Q: What does vdW-DF2 give for Nb4InC3 (space group P63/mmc)?
A: The average DOS within approximately ±0.4 eV of the Fermi level is 0.277 states/eV per atom.